DFT (r2SCAN) gives Zr2Nb2AlGa (space group P4mm) (1 + 1 superlattice) a density of states within about 0.4 eV of the Fermi level of 0.802 states/eV per atom.

OFR2 gives AlB2-type magnesium diboride (space group P6/mmm, hexagonal) a density of states within about 0.4 eV of the Fermi level of 0.226 states/eV per atom.

LAK predicts that TaIr$_3$ (space group P6$_3$/mmc, hexagonal) has a density of states within about 0.4 eV of the Fermi level of 0.336 states/eV per atom.

DFT (r2SCAN) predicts that HfPb2 (space group Cmcm) has a density of states within about 0.4 eV of the Fermi level of 0.424 states/eV per atom.

mBEEF predicts that MoWFe$_2$Pt$_4$ (space group P4/mmm, tetragonal) (superlattice period 1 + 1) has a density of states within about 0.4 eV of the Fermi level of 0.542 states/eV per atom, a spin polarisation near the Fermi level of -23.47 % and a largest spin moment on one atom of 3.211 μB.

DFT (PBEsol) gives AgCu$_3$Au$_3$In (space group P$\bar{6}$m2, hexagonal) (superlattice period 1 + 1) (remark: doubtful: the k-mesh, or the interpolation on it, may be too coarse) a density of states within about 0.4 eV of the Fermi level of 0.265 states/eV per atom.

GAM gives CoNiPdInSb (space group Pmc2$_1$, orthorhombic) (superlattice period 2 + 2) a density of states within about 0.4 eV of the Fermi level of 0.735 states/eV per atom and a spin polarisation near the Fermi level of -21.85 %.

hybrid DFT (HSE06) gives HfSc$_2$Cu (space group P4/mmm, tetragonal) a density of states within about 0.4 eV of the Fermi level of 0.823 states/eV per atom.

rMS-RPBEl predicts that ScCu$_2$Ag$_2$Sn (space group Imm2, orthorhombic) (superlattice period 1 + 1) has a density of states within about 0.4 eV of the Fermi level of 0.515 states/eV per atom.

v2-sregTM gives TaTiNbMo$_3$ (space group P2/m, monoclinic) (superlattice period 1 + 1) a density of states within about 0.4 eV of the Fermi level of 0.981 states/eV per atom.

r2SCAN+SOC predicts that SrCaAu$_2$Zn$_2$ (space group P2$_1$/c, monoclinic) (superlattice period 2 + 2) has a density of states within about 0.4 eV of the Fermi level of 0.493 states/eV per atom.

DFT (r2SCAN) predicts that PtPdCo$_3$ (space group Imm2, orthorhombic) has a density of states within about 0.4 eV of the Fermi level of 0.826 states/eV per atom, a spin polarisation near the Fermi level of -66.11 % and a largest spin moment on one atom of 2.042 μB.

HSE06+D3(BJ) gives HfTiSeTe$_3$ (space group Pm, monoclinic) a density of states within about 0.4 eV of the Fermi level of 0.222 states/eV per atom.

PBEsol+SOC gives Fe2CoPt (space group I4/mmm) a density of states within about 0.4 eV of the Fermi level of 1.177 states/eV per atom, a largest spin moment on one atom of 2.605 μB and a largest orbital moment on one atom, in size of 0.068 μB.

WC gives TiVN2 (space group R-3m) (1 + 1 superlattice) a density of states within about 0.4 eV of the Fermi level of 0.586 states/eV per atom.

DFT (LDA) gives Ta$_2$Mo$_2$CoIrRh$_2$ (space group Pmmm, orthorhombic) (superlattice period 1 + 1) a density of states within about 0.4 eV of the Fermi level of 0.842 states/eV per atom.

DFT (PBEsol) predicts that TaVIr$_2$ (space group P4/mmm, tetragonal) (superlattice period 3 + 3) has a density of states within about 0.4 eV of the Fermi level of 0.939 states/eV per atom.

optB88-vdW gives Zr$_3$Sn (space group P6$_3$/mmc, hexagonal) a density of states within about 0.4 eV of the Fermi level of 0.997 states/eV per atom.

DFT (LDA) predicts that α-titanium has a density of states within about 0.4 eV of the Fermi level of 1.273 states/eV per atom.

DFT (r2SCAN) predicts that L12 Pt$_3$Ga (space group Pm$\bar{3}$m, cubic) has a density of states within about 0.4 eV of the Fermi level of 0.569 states/eV per atom.

r2SCAN+SOC gives HfPd$_3$ (space group Pm$\bar{3}$m, cubic) a density of states within about 0.4 eV of the Fermi level of 0.395 states/eV per atom.

DFT (PBEsol) gives CsCl-type RuSi (space group Pm-3m) a density of states within about 0.4 eV of the Fermi level of 0.153 states/eV per atom.

DFT (PBEsol) gives Au2Zn3Cu3 (space group Pmmm) (1 + 1 superlattice) a density of states within about 0.4 eV of the Fermi level of 0.293 states/eV per atom.

DFT (PBEsol) gives Cu$_3$Ag$_3$Sn$_2$ (space group Pmm2, orthorhombic) (superlattice period 1 + 1) a density of states within about 0.4 eV of the Fermi level of 0.268 states/eV per atom.

DFT (LDA) predicts that L12 TaCo3 (space group Pm-3m) has a density of states within about 0.4 eV of the Fermi level of 1.152 states/eV per atom.

DFT (PBEsol) gives cobalt monosilicide (space group Pnma, orthorhombic) a density of states within about 0.4 eV of the Fermi level of 0.545 states/eV per atom.

DFT (PBEsol) gives Ti$_4$CoCuAl$_4$ (space group P4mm, tetragonal) (superlattice period 2 + 2) a density of states within about 0.4 eV of the Fermi level of 0.768 states/eV per atom.

DFT (PBEsol) gives In$_2$AlGaN$_3$As (space group P3m1, trigonal) (superlattice period 1 + 1) a density of states within about 0.4 eV of the Fermi level of 0.085 states/eV per atom.

r2SCAN-L gives ZrTiPt$_2$Ni$_2$Cd$_2$ (space group P$\bar{4}$m2, tetragonal) (superlattice period 1 + 1) a density of states within about 0.4 eV of the Fermi level of 0.712 states/eV per atom.

DFT (r2SCAN) gives TmAl$_3$ (space group Pm$\bar{3}$m, cubic) a density of states within about 0.4 eV of the Fermi level of 1.199 states/eV per atom, a spin polarisation near the Fermi level of -76.17 % and a largest spin moment on one atom of 1.548 μB.

r2SCAN+SOC predicts that LaAuInGa$_2$ (space group Imm2, orthorhombic) has a density of states within about 0.4 eV of the Fermi level of 0.288 states/eV per atom.

DFT (PBEsol) gives Mn$_2$FeGe (space group F$\bar{4}$3m, cubic) (remark: doubtful) a density of states within about 0.4 eV of the Fermi level of 0.650 states/eV per atom and a largest spin moment on one atom of 2.411 μB.